formula; symmetry; system; functional; remark; result
adsorbed SiF on the Ru/Si-terminated (110) surface of CsCl-type RuSi; -; in-plane cell area 0.97 nm²; rev-vdW-DF2; "not checked against measurements; the surface itself rearranges"; "mean formation energy per adsorbate (9.3 per nm², against HF(g), SiH4(g) and H2(g)) -1.60 eV; mean formation energy per adsorbate (10.3 per nm², against HF(g), SiH4(g) and H2(g)) -1.55 eV; mean formation energy per adsorbate (12.3 per nm², against HF(g), SiH4(g) and H2(g)) -1.35 eV"
BaBi3; Pm-3m; -; r²SCAN; "without dispersion, so weakly bound layers or chains may lie too far apart; the lattice has imaginary phonons at 295 K in one or more functionals"; lattice constant a 5.146 Å
NiSi2 (nickel disilicide); Fm-3m; interstitial cobalt (Co_{i}); RPBE; "not checked against measurements; the real crystal may never be dilute in its defects"; "formation energy relative to that of Co's most stable site (extreme Ni-rich limit, where a native defect costs no energy) 1.94 eV; formation energy relative to that of Co's most stable site (extreme Si-rich limit, where a native defect costs no energy) 3.26 eV; formation energy relative to that of Co's most stable site (chemical potentials midway between their two extremes) 2.60 eV"
SiH(CH3)3* dissociation to Si(CH3)3* + H* on Si/Ru(0001) with 11.8 Si atoms/nm²; -; in-plane cell area 1.02 nm²; rev-vdW-DF2; "this method missed its lab check on clean surfaces' barriers; the surface itself rearranges; the layer rearranges into a lower form than its reference; counts from the reactant's rearranged layer"; activation barrier from the adsorbed reactant 0.29 eV
amorphous SiO2 surface with OH at an areal density of 4.1 nm⁻²; -; "C atom (in a molecule with no bond to the surface; bonded to 3 H and O; one of 3 alike) of intact adsorbed SiPh(OMe)3, at a coverage of 0.69/nm²"; r²SCAN on r²SCAN+rVV10 geometries; "one small patch, and a learned potential made the glass; the surface is metastable, as it has a lower form"; "Bader charge of C (ground state) 0.43 e; Bader charge of C (with the core hole, counting its charge) -0.59 e; adsorbate's gain of Bader electrons with the core hole (which overstates the charge transfer) 0.05; range of the initial-state C 1s shifts over the like atoms (highest less lowest) 0.14 eV"
free-standing HfO2 slab (parent phase: antipolar orthorhombic Pbca, orientation: (100), cation layers: 4); -; bare slab, Miller indices for a 10.0 × 5.2 × 5.0 Å cell; r²SCAN+rVV10; "not checked against measurements; it may have no barrier to the lower form; only metastable"; "mean bond length in cation layer 1 (counted from the surface, mean of both faces) 2.074 Å; mean bond length in cation layer 2 (counted from the surface, mean of both faces) 2.131 Å"
3C-SiC:Sn (F-43m, [Sn] = 1.5×10²¹ cm⁻³, 3.12% of Si sites); -; neutral dopants arranged periodically, fixed undoped r2SCAN cell, without spin-orbit interaction; LAK on r²SCAN geometries; not checked against measurements; number of free carriers per dopant in the host's bands 0.00
zinc-blende boron phosphide; -; hafnium atom occupying a boron lattice site (Hf_{B}), growth conditions chosen to minimise the dopant's formation energy, chemical potentials of -2.34 eV (Hf) and -0.43 eV (B) referenced to the elements; r²SCAN with HSE06 band edges; "not converged with the cell's size; the defect may not keep this charge in a larger cell; not checked against measurements"; formation energy with Fermi level at valence band top (charge +2) 6.19 eV
low-density a-InGaZnO4 (ρ = 5.24 g/cm³); -; "O atom (bonded to 2 In and 2 Zn; 3.13 Å from the defect) at interstitial H (charge -1; as H on metal; nearest metals In at 1.8 Å, In at 2.8 Å, Ga at 3.0 Å, Zn at 3.2 Å and In at 3.3 Å)"; HSE06 on r²SCAN geometries; "such values missed their lab check; a learned potential made the glass; usually not the lowest form at this charge; includes a lasting rearrangement of the glass"; quadrupole coupling C_Q of ¹⁷O 5.99 MHz
wurtzite-type CoO(0001) surface with a bridging OH coverage of 5.7 nm⁻² (model of the native oxide of Co); -; "reaction [C4H9S]* + MoCl5 → Cl* + [C4H9S]MoCl4 at a full inhibitor layer of butanethiol (bound by BuSH + OH* → C4H9S* + H2O; 5.7 per nm²), supercell area 1.40 nm², p_gas = 10 Pa"; transition-state theory on optB88-vdW//r²SCAN+rVV10; "not checked against measurements; a higher saddle may lie on the way; from a constrained structure, not a true saddle; in the adsorbed product the ligand only bridges to the surface; its electronic state is in doubt; other bonds change too; the separated products may be too high; this method nearly closes the oxide's gap; with estimated vibrations"; "log10 of the net rate per site in s⁻¹, ignoring competing reactions (250 °C) -14.7; log10 of the net rate per site in s⁻¹, ignoring competing reactions (400 °C) -11.5; log10 of the net rate per site in s⁻¹, ignoring competing reactions (550 °C) -9.4"
an isolated pair of neutral Nb and Pd atoms; -; lowest electronic state found, spin-unrestricted; scalar-relativistic r²SCAN; -; "expectation value of S² (0.7 Å apart) 3.91; expectation value of S² (0.8 Å apart) 3.80; expectation value of S² (0.9 Å apart) 3.80; expectation value of S² (1 Å apart) 3.80; expectation value of S² (1.1 Å apart) 3.79; expectation value of S² (1.2 Å apart) 3.76"
reaction NH2* + NH* → NH3* + N* on Mo/N-terminated β-Mo2N(001); -; -; rev-vdW-DF2; -; "N-H distance in the transition state (breaking bond) 1.20 Å; N-H distance in the transition state (forming bond) 1.45 Å; magnitude of the transition state's imaginary frequency (rigid slab) 991 cm-1; net Bader charge on the adsorbate in the transition state -1.25 e; zero-point correction to the forward barrier -0.13 eV"